Simulation summary

DFT-PBE gives monoclinic NaLaAg2Zn2 (Cm) (remark: doubtful: it includes the strain energy of another functional's geometry) an enthalpy of formation of -0.12 eV per atom.

r2SCAN+rVV10 gives monoclinic PtMo3Te4Se4 (Pm) (remark: doubtful: it includes the strain energy of another functional's geometry) an enthalpy of formation of -0.32 eV per atom.

PET-OMAD-S (machine-learned potential) gives monoclinic Ga2AlSb2As (Cm) an enthalpy of formation of -0.18 eV per atom.

DFT-PBEsol predicts that monoclinic TaNbN2 (C2) (remark: doubtful: it includes the strain energy of another functional's geometry) has an enthalpy of formation of -1.31 eV per atom.